Computed values

[r²SCAN+SOC] tetragonal Sr2Mo4Si3GeC2 (space group I4mm, tetragonal): DOS near E_F (about ±0.4 eV) = 0.428 states/eV per atom, ΔH_mix relative to SrMo2Si2C (P4/mmm) and SrMo2Ge2C (P4/mmm) = -1.112 meV per atom
[DFT-LDA] tetragonal vanadium disulfide (VS2) (space group P42/mnm, tetragonal): DOS near E_F (about ±0.4 eV) = 0.817 states/eV per atom
[HISS] tetragonal HfZrTaCu (space group I4/mmm, tetragonal): DOS near E_F (about ±0.4 eV) = 0.649 states/eV per atom, maximum phonon frequency at Γ (simulation cell) = 200.5 1/cm
[vdW-DF-cx] monoclinic ZnGePAs (space group Cm, monoclinic): DOS near E_F (about ±0.4 eV) = 0.107 states/eV per atom
[vdW-DF2] CsCl-type iron monosilicide: DOS near E_F (about ±0.4 eV) = 0.506 states/eV per atom
[HSE12s] orthorhombic CaRu2P2 (space group Fmmm, orthorhombic): DOS near E_F (about ±0.4 eV) = 0.223 states/eV per atom
[DFT (r2SCAN)] Hf2Ti3VN6 (space group P-3m1): DOS near E_F (about ±0.4 eV) = 0.491 states/eV per atom
[SCAN+rVV10] Sr2Au3Ga (space group Pmm2): DOS near E_F (about ±0.4 eV) = 0.492 states/eV per atom